Calculated properties

At the HISS level, neutral N at an interstitial site in AgIn2 (Fm-3m) (24-atom cell) shows an electronic density of states near the Fermi level (within about 0.4 eV) of 0.316 states/eV per atom.
According to DFT-LDA, the (110) surface of MgVO3 (Cmcm) (4.7 Å film) has a magnetization M of 0.20 μB/atom.
According to WC, the (001) surface of RbLiBr2 (P4/nmm) (9.6 Å film) has an ionization potential of 5.70 eV.
At the r2SCAN meta-GGA level, a Pt-on-Ni substitution in Ir2NiCu2Al3 (Cmm2) (1 in 4) shows a cell length a of 5.256 Å, a b lattice parameter of 7.547 Å, a unit cell dimension c of 5.283 Å, a mean dopant-site bond length (CN = 12) of 2.685 Å and an atomic volume change ΔΩ/Ω0 of 1.237 %.